compound & system & method & r(Ga–P_leaving) [Å] & magnitude of the imaginary wavenumber [cm^-1] \\
\hline
first transition state in the aqueous cleavage of the Ga-P bond of Ga(OH)2(H2O)-PH2 (a cluster model of GaP) by acid hydrolysis with H3O⁺ & 1 further explicit water, etchant at 1 mol/L, hydrolysis; at this point: H transfer & B3LYP-D4/C-PCM & 2.353 & 1108 \\